{"formula": "Sc3Ru2In3", "sg": "P-62m", "xc": "DFT-PBEsol", "single-crystal elastic constant C33 [GPa]": 156.1, "single-crystal elastic constant C44 [GPa]": 45.74, "Poisson's ratio (Hill)": 0.308, "longitudinal wave velocity of the polycrystalline aggregate [km/s]": 4.705, "transverse sound velocity vt of the polycrystalline aggregate [km/s]": 2.480, "elastic Debye temperature θD [K]": 308.4}
{"formula": "tetragonal calcium nickel platinum nitride (Ca2NiPtN)", "sg": "#123", "xc": "DFT-PBEsol", "single-crystal elastic constant C33 [GPa]": 323.6, "single-crystal elastic constant C44 [GPa]": 36.29, "unscreened plasma energy averaged over polarisation directions [eV]": 3.638, "Drude ħω_p (ab-plane component) [eV]": 1.507, "Drude plasma energy ħω_p along the c axis [eV]": 5.929, "⟨ρλ⟩ (orientational average) [10⁻¹⁶ Ω m²]": 18.75}
{"formula": "trigonal titanium molybdenum gallium carbide (TiMo3Ga2C2)", "sg": "#156", "xc": "DFT-PBEsol", "single-crystal elastic constant C33 [GPa]": 309.8, "single-crystal elastic constant C44 [GPa]": 144.6, "Poisson's ratio (Hill)": 0.255, "longitudinal wave velocity of the polycrystalline aggregate [km/s]": 6.610, "transverse sound velocity vt of the polycrystalline aggregate [km/s]": 3.792, "elastic Debye temperature θD [K]": 533.4}
{"formula": "tetragonal rubidium magnesium silver telluride (RbMgAgTe2)", "sg": "#119", "xc": "DFT-PBEsol", "single-crystal elastic constant C33 [GPa]": 35.82, "single-crystal elastic constant C44 [GPa]": 7.98, "Poisson's ratio (Hill)": 0.298, "longitudinal wave velocity of the polycrystalline aggregate [km/s]": 2.718, "transverse sound velocity vt of the polycrystalline aggregate [km/s]": 1.458, "elastic Debye temperature θD [K]": 154.7}
{"formula": "tetragonal CdCuOS", "sg": "#129", "xc": "DFT-r2SCAN", "single-crystal elastic constant C33 [GPa]": 45.90, "single-crystal elastic constant C44 [GPa]": 5.27, "Poisson's ratio (Hill)": 0.340}
{"formula": "hexagonal Sc4SnC2Se", "sg": "#187", "xc": "DFT-PBEsol", "single-crystal elastic constant C33 [GPa]": 211.9, "single-crystal elastic constant C44 [GPa]": 70.70, "Poisson's ratio (Hill)": 0.220, "longitudinal wave velocity of the polycrystalline aggregate [km/s]": 6.476, "transverse sound velocity vt of the polycrystalline aggregate [km/s]": 3.881, "elastic Debye temperature θD [K]": 498.1}
{"formula": "tetragonal Cs2CaCdBi2 intermetallic", "sg": "#115", "xc": "DFT-PBEsol", "single-crystal elastic constant C33 [GPa]": 25.56, "single-crystal elastic constant C44 [GPa]": 5.43, "longitudinal wave velocity of the polycrystalline aggregate [km/s]": 2.272, "transverse sound velocity vt of the polycrystalline aggregate [km/s]": 1.254, "elastic Debye temperature θD [K]": 121.9}
{"formula": "trigonal Hf3C2N", "sg": "#164", "xc": "DFT-r2SCAN", "single-crystal elastic constant C33 [GPa]": 514.1, "single-crystal elastic constant C44 [GPa]": 202.4, "Poisson's ratio (Hill)": 0.187, "longitudinal wave velocity of the polycrystalline aggregate [km/s]": 6.358, "transverse sound velocity vt of the polycrystalline aggregate [km/s]": 3.943, "elastic Debye temperature θD [K]": 561.9}